{"formula": "Al3PSb2", "sg": "P3m1, No. 156", "xc": "DFT (PBEsol)", "remark": "without LO-TO splitting", "highest Γ-point phonon frequency [1/cm]": 413}
{"formula": "RbAu3Si", "sg": "R3m, No. 160", "xc": "optB88-vdW", "remark": "without LO-TO splitting", "highest Γ-point phonon frequency [1/cm]": 315}
{"formula": "β-tungsten monoboride", "case": "+1.2% uniaxial strain along [010]", "xc": "DFT (PBEsol)", "remark": "without LO-TO splitting", "highest Γ-point phonon frequency [1/cm]": 690}
{"formula": "AlB4N4P", "sg": "R3m, No. 160", "case": "+1.2% shear strain between [11-20] and [1-100]", "xc": "DFT (PBEsol)", "remark": "without LO-TO splitting", "highest Γ-point phonon frequency [1/cm]": 1113}
{"formula": "TeCl3", "sg": "Cm, No. 8", "xc": "HSE06+D3", "remark": "without LO-TO splitting", "highest Γ-point phonon frequency [1/cm]": 341}
{"formula": "W2IrPt", "sg": "P4/mmm, No. 123", "xc": "DFT (PBEsol)", "remark": "without LO-TO splitting", "highest Γ-point phonon frequency [1/cm]": 185}
{"formula": "C2BiO3", "sg": "C2/m", "case": "-0.8% biaxial strain in the (100) plane", "xc": "MACE-MPA-0+D3(BJ) (machine-learned potential)", "remark": "without LO-TO splitting", "highest Γ-point phonon frequency [1/cm]": 1753}
{"formula": "InBiS3", "sg": "C2/m, No. 12", "xc": "r²SCAN+D3(BJ)", "remark": "without LO-TO splitting", "highest Γ-point phonon frequency [1/cm]": 312}
{"formula": "ZrZn2Si", "sg": "P4/mmm, No. 123", "xc": "PET-OMat-S (machine-learned potential)", "remark": "without LO-TO splitting", "highest Γ-point phonon frequency [1/cm]": 302}
{"formula": "VAg2", "sg": "P6/mmm", "xc": "SevenNet-0 (machine-learned potential)", "remark": "not the ground state; without LO-TO splitting", "highest Γ-point phonon frequency [1/cm]": 209}
{"formula": "ordered In0.75Ga0.25P0.25Sb0.75", "sg": "R3m, No. 160", "case": "at 2 GPa", "xc": "DFT (PBEsol)", "remark": "without LO-TO splitting", "highest Γ-point phonon frequency [1/cm]": 309}
{"formula": "InGa4P2Bi3", "sg": "R3m, No. 160", "xc": "DFT (PBEsol)", "remark": "without LO-TO splitting", "highest Γ-point phonon frequency [1/cm]": 327}